{"formula": "Sr8Be2GeSi5B4O28", "sg": "P-4", "xc": "r²SCAN", "static relative permittivity": 9.9}
{"formula": "cubic ordered ZnTe0.75Se0.25", "sg": "P-43m", "xc": "HSE06", "computed energy band gap [eV]": 2.08}
{"formula": "PdBr2", "sg": "P21/c", "xc": "r²SCAN", "shear modulus of elasticity [GPa]": 7, "Young's modulus (Y) [GPa]": 18}
{"formula": "cubic NbC7", "sg": "P-43m", "xc": "r²SCAN", "ρ [g/cm³]": 4.65, "decomposition energy ΔEd (compound minus competing phases) [meV atom⁻¹]": 1548, "crystal binding energy relative to isolated atoms [eV per atom]": 6.08, "density of states at the Fermi level [per eV per atom]": 0.27}